With r2SCAN+D3(BJ), we obtain for CuC3NH4I (P-1) a formation energy of -0.17 eV/atom. With AM05, we obtain for a neutral Ge vacancy in La2GeMoO8 (I-4) (relative to the pure elements, supercell of 48 atoms) (remark: doubtful: it includes the strain energy of another functional's geometry) a formation energy of 11.31 eV. With SevenNet-l3i5 (machine-learned potential), we obtain for the (100) face of MgCoZn12 (C2/m) (slab thickness = 10.4 Å) a surface energy of 0.74 J/m2. Calculations on a 2D sheet of ordered PtSe1.5Te0.5 (C2/m) (3 monolayers) with r2SCAN yield an ionization energy of 4.78 eV. Calculations on a neutral Al vacancy (next to 6 Al, 2 Rh and 4 W) in W2RhAl5 (P4/mmm) (32-atom simulation cell) with HSE06 yield a density of states within about 0.4 eV of the Fermi level of 0.439 states/eV per atom. Calculations on a 2D sheet of ordered WSe0.5Te1.5 (P2/m) (1-layer) with r2SCAN yield a hole mass (harmonic mean over directions) of 0.426 m_e. With HSE06, we obtain for the (10-10) surface of Mg6La2Ge3 (P-62m) (14.2 Å film) (remark: doubtful: it includes the strain energy of another functional's geometry) a surface energy of 1.00 J/m2. With PBEsol, we obtain for a substitutional Sb impurity at the Mo site in wolframite-type MgMoO4 (site fraction 1/4) a net spin moment of the cell of 1 μB and a largest spin moment on one atom of 0.216 μB. With SG4, we obtain for the (110) face of AgCu6 (Immm) (slab thickness = 4.2 Å) (remark: doubtful: it includes the strain energy of another functional's geometry) a surface energy of 1.51 J/m2. Calculations on the (110) face of VCrIrSi (F-43m) (slab thickness = 8.2 Å) with v2-sregTM (remark: doubtful) yield a density of states within about 0.2 eV of the Fermi level of 0.667 states/eV per atom, a spin polarisation near the Fermi level of -42.80 % and a largest spin moment on one atom of 2.460 μB. Calculations on HfCo2B2 (I4/mmm) with PBEsol yield a formation energy of -0.75 eV/atom. With HSE06, we obtain for a (0001)-oriented film of NbRu3 (around 9 angstroms thick, outermost ruthenium swapped out for copper) a calculated band gap of 0.00 eV. With EAM (force field), we obtain for the (10-11) face of Ag5Al2 (R-3m) (slab thickness = 10.0 Å) (remark: doubtful: the cells may differ in a second way, such as a distortion that only some of them made, so their differences needn't come from the stated change) a surface energy of 1.05 J/m2. With HSE06, we obtain for the (11-20) face of ordered ScAs0.5Sb0.5 (R-3m) (slab thickness = 5.9 Å) a density of states within about 0.2 eV of the Fermi level of 0.276 states/eV per atom. With r2SCAN+SOC, we obtain for the (100) surface of PdZrSb2 (P4/nmm) (8.5 Å film) (remark: doubtful: it includes the strain energy of another functional's geometry) a surface energy of 0.98 J/m2. With HSE12s, we obtain for the (11-20) surface of Pt2SnBi (P-6m2) (4.2 Å film) a calculated band gap of 0.00 eV.